Simulation summary

At the hybrid DFT (HSE06) level, Ti on Hf's site in HfO2 (space group Pca21) (charge -1, spin 1/2, about C1 symmetry, nucleus: O with 2 Hf at 2.02 to 2.10 Å and 1 Ti at 2.10 Å, 2.1 Å from the atom with the most spin) (remark: the electron may be partly the host's own) shows an oxygen-17 hyperfine interaction tensor eigenvalue closest to zero of 0.23 MHz, a ¹⁷O A-tensor eigenvalue of intermediate magnitude of 4.08 MHz, a largest-magnitude principal value of the ¹⁷O hyperfine tensor of 4.85 MHz and an A_iso^core(¹⁷O) of -0.37 MHz.
At the r2SCAN molecular dynamics level, the recoil ejection of GeF from the surface of fluorinated rutile GeO2(110), with 5.6 terminal F and 5.6 bridging F per nm² (kick along the outward normal to the group GeF as a whole with ligands that it shared with its neighbours, which has 4 Ge-O, 1 Ge-F and 1 F-Ge bonds to the surface and whose Ge lies 1.96 Å below the highest atom, 1.07 nm² cell at 0 K, one trajectory after a recoil of 18.0 eV) shows a polar ejection angle θ of GeF2 at the moment of escape of 12 degrees, an E_trans,∥(GeF2) on clearing the surface of 0.11 eV, an internal kinetic energy of GeF2 at the moment of escape of 0.85 eV, a slab kinetic energy at the moment of GeF2 escape of 2.70 eV and a Δr_max of the slab atoms as the ejected GeF2 comes clear of 0.41 angstrom.
According to ωB97X-D3(BJ), the reactant adduct in the vapor-phase protolysis step WO2Cl2 + CH3SH → WO2(CH3S)Cl + HCl (singlet) has a scissile W–Cl bond distance of 2.34 angstrom, a tungsten-chlorine bond order from Mayer analysis for the bond that the reaction breaks of 0.93, a scissile H–S bond distance of 1.34 angstrom, a hydrogen-sulfur bond order from Mayer analysis for the bond that the reaction breaks of 0.95, a r_W–S (bond formed during the reaction) of 2.60 angstrom and a MBO(W–S) for the bond formed during the reaction of 0.51.
At the DFT (r2SCAN) level, the recoil ejection of TiO from the surface of clean TiN(100) surface after addition of 8.4 O/nm² (kick along the outward normal to the group TiO as a whole with ligands that it shared with its neighbours, which has 1 Ti-N, 3 Ti-O and 1 O-Ti bonds to the surface and whose Ti lies 0.25 Å below the highest atom, 0.71 nm² cell at 0 K) shows an average Bader charge on the bonded N neighbours prior to recoil of -1.44 e, an average Bader charge on the bonded O neighbours prior to recoil of -1.05 e and an average Bader charge on the bonded Ti neighbours prior to recoil of 2.08 e.